Calculated properties

Ge–H cleavage through NH3-assisted water attack on GeH3-H in aqueous solution, 3 further explicit waters, etchant at 1 mol/L, direct path with no adduct
functional: ωB97M-V/SMD//B3LYP-D4
remark: this method missed its lab check
Gibbs free energy of association of the separated reactants into the reactant complex at 25 °C: 28.0 kJ mol⁻¹
free energy change at 25 °C from the separate reactants to the transition state for Ge-O bond making, Ge-H bond breaking and H transfer: 151.0 kJ mol⁻¹
product-complex free energy at 25 °C, referenced to the free reactants: 23.4 kJ mol⁻¹

palladium at the (11-22)[1-100] symmetric tilt grain boundary in hcp ruthenium, one solute atom per 0.95 nm²
functional: DFT (r2SCAN)
remark: this method missed its lab check
segregation energy at the most stable site, relative to a substitutional site in bulk Ru (negative = favorable segregation): -0.25 eV